the intermediate in the aqueous cleavage of the Si-O bond of Si(OH)3-OC2H5 (a cluster model of deposited SiO2) by OH⁻, 3 further explicit waters, etchant at 1 mol/L, associative path; at this point: adduct by B3LYP-D4/C-PCM -> Si–O distance to the leaving group 1.770 Å
bare Mo(110) slab, surface Mo atom (bonded to 10 Mo, and to F and Ta of the adsorbate; level with the adsorbate-free surface's top heavy atom) beside intact adsorbed TaF5, coverage = 0.89/nm2 by PBEsol ΔSCF on r2SCAN+rVV10 geometries (remark: its lab check passed, but had no case like this; partly dissociated, with a bond stretched by over 18%) -> Mo 3d5/2 core-level binding energy (CLBE, Fermi-level reference, aligned to one measured peak) 227.64 eV, Mo 3d5/2 relative binding energy (substrate line set to zero) -0.26 eV
the gas-phase protolysis TaF3I2 + HI → TaF2I3 + HF by PBE0-D3(BJ)//ωB97X-D3(BJ) (remark: the same calculation in ωB97M-V missed its lab check on activation energies; the saddle lies below the separated products) -> activation enthalpy at 298 K relative to the separated reactants on the singlet surface 29.4 kJ mol⁻¹
polar orthorhombic (Pca21) HfO2 with Al on 6.25% of the cation sites and Ta on 6.25% of the cation sites, clamped to the polar phase's (001) plane at +2% biaxial strain, in its own lowest orientation, one quasi-random Hf28Al2Ta2O64 cell by r2SCAN+rVV10 -> CN_eff(O) 3.2, average bond length of O 2.107 Å
the reaction acac* + CH3CH2OH* → Hacac* + CH3CH2O* on Cu(111), Hacac: acetylacetone (enol), acac: acetylacetonate by r2SCAN+rVV10//rev-vdW-DF2 (remark: not checked against measurements) -> reaction energy at infinite separation of the adsorbed species -0.07 eV
hydrogenated amorphous silicon carbonitride (a-SiCN:H, 21 at.% H, Si46N32C26H28 cell), reaction Si-H + H2 → Si-H + H2 of one molecule with one Si-H bond, one site selected for low TS energy, d(Si–H) = 1.47 Å, attacked Si with 1 H, 2 N and 1 C neighbors, leaving H with 1 Si by transition-state theory on r2SCAN+rVV10 (remark: not checked against measurements; the glass is a bond-switching model; the highest of 2 saddles; the H passes by way of another atom; no tunnelling or back reaction) -> lg A at 25 °C (prefactor A in s⁻¹, incl. ZPVE contribution) 13.9, lg A at 400 °C (prefactor A in s⁻¹, incl. ZPVE contribution) 13.1, lg A at 900 °C (prefactor A in s⁻¹, incl. ZPVE contribution) 12.8
hexagonal La2O3 in P-3m1, Hf on La's site next to Zr on La's site, charge +1, spin 1/2, about Cs symmetry, nucleus: O with 1 Zr at 2.07 Å and 3 La at 2.40 to 2.44 Å, 2.07 Å from the atom with the most spin, mean of 2 alike by PBEsol on HSE06 geometries (remark: this charge is never the stable one; the sign means little, as η is near 1) -> quadrupolar coupling constant χ of oxygen-17 -0.52 MHz
AlN(10-10), with one F on each top Al and one H on each top N, surface Al atom (bonded to 3 N, and to Cl of the adsorbate; 1.5 Å below the adsorbate-free surface's top heavy atom) beside reacted BCl3 (split into BCl2F (with F from the slab, with no bond to the surface) and Cl (on Al)), coverage = 1.08/nm2 by PBEsol ΔSCF on r2SCAN+rVV10 geometries (remark: its lab check passed, but had no case like this; other products may be lower) -> Al 2p3/2 relative binding energy (substrate line set to zero) 0.29 eV
amorphous Ga2O3, O atom (neighbours Ga at 1.89 Å (which has 5 O), Ga at 1.90 Å (4 O), Ga at 1.99 Å (5 O), Ga at 2.10 Å (4 O); 3.97 Å from the defect) at an O vacancy holding one H (charge -1; as H on metal; the missing O was bonded to 3 Ga; nearest metals Ga at 1.6 Å, Ga at 1.9 Å, Ga at 2.1 Å, Ga at 3.2 Å and Ga at 3.4 Å) by HSE06 ΔSCF on r2SCAN geometries (remark: not checked against measurements; a learned potential made the glass; metals trap two of the electrons; without the cell's charged background, about 0.2 eV higher per unit of positive charge) -> O 1s core-level binding energy shift relative to the O average in the defect-free film 0.68 eV
bare Ru(0001) slab, surface Ru atom (bonded to 9 Ru, and to N, Co and C of the adsorbate; level with the adsorbate-free surface's top heavy atom) beside intact adsorbed Co(CO)3(NO), coverage = 0.99/nm2 by r2SCAN ΔSCF on r2SCAN+rVV10 geometries (remark: its lab check passed, but had no case like this; partly dissociated, with a bond stretched by over 18%) -> Ru 3d5/2 core-level binding energy (CLBE, Fermi-level reference, aligned to one measured peak) 279.86 eV, Ru 3d5/2 relative binding energy (substrate line set to zero) -0.13 eV, Ru 3d5/2 XPS shift due to initial-state effects, measured from the substrate's own peak -0.15 eV, relaxation contribution to the Ru 3d5/2 chemical shift with respect to the substrate peak 0.02 eV
hydroxylated alpha-phase Al2O3 (0001) with 15.3 × 10¹⁴ bridging OH groups per cm², O atom (in a molecule with no bond to the surface; bonded to H and P; donating an H bond to O; one of 2 alike) of intact adsorbed BuPO3H2, coverage = 0.73/nm2 by r2SCAN+rVV10 -> d(O–H) 1.03 Å, d(O–P) 1.57 Å, r(H···O) as hydrogen-bond donor 1.54 Å, height above the topmost non-hydrogen atom of the adsorbate-free surface 2.4 Å
clean TiN(100), C atom (bonded to H, 2 C and Ru; one of 5 alike) of intact adsorbed RuCpEt(CO)2, coverage = 0.86/nm2 by PBEsol ΔSCF on r2SCAN+rVV10 geometries (remark: not checked against measurements; the hole is probably overscreened in this small cell; a charge-transfer final state, so the main line may lie higher) -> core-level C 1s binding-energy shift (relative to C bonded to H, 2 C and Ru in gaseous RuCpEt(CO)2, after adding the adsorbate-free surface's work function) -2.38 eV